Simulation summary

compound, system, theory, remark, log10 of the reverse reaction rate per site in s⁻¹ at unit coverages and 300 °C
the reaction H2O* → OH* + H* on Ru(10-15) precovered with 5.9 C2H5 per nm², 1.35 nm² cell, harmonic transition-state theory on rev-vdW-DF2, this method missed its lab check on clean surfaces' barriers; the layer rearranges into a lower form than its reference; the layer has a lower arrangement that the search missed; the search may have missed a lower arrangement of the layer, 3.4
dissociation of adsorbed Si2H6 into 2 adsorbed SiH3 on Rh(211) at a Cl precoverage of 5.6 nm⁻², 1.07 nm² surface supercell, harmonic transition-state theory on optB88-vdW//rev-vdW-DF2, "the same calculation in rev-vdW-DF2 missed its lab check on clean surfaces' barriers; an adsorbed state may be short-lived; the path may rise further; only an estimate, as no saddle converged", -16.0